Calculated properties

[rev-vdW-DF2] transition state of phosphorus in-diffusion at the silicon-terminated ZrSi₂(021) surface, axes c < a < b, 1.6 P atoms/nm², between its most stable site on the surface and that up to 2.58 Å deep (remark: the saddle leads to a state with a displaced host atom): z(P) − z(top atoms of clean surface) = -2.56 Å, distance between P and the closest Si atom = 2.22 Å, distance between P and the closest Zr atom = 2.50 Å, partial charge on P from Bader analysis = -1.42 e
[rev-vdW-DF2] transition state for diffusion of P into the Si-terminated tetragonal MoSi₂(112) surface, P coverage 1.2 atoms/nm², between the most stable subsurface sites at depths of up to 2.15 Å and 2.15–4.3 Å (remark: the saddle leads to a state with a displaced host atom): z(P) − z(top atoms of clean surface) = -3.81 Å, distance between P and the closest Mo atom = 2.28 Å, partial charge on P from Bader analysis = -1.33 e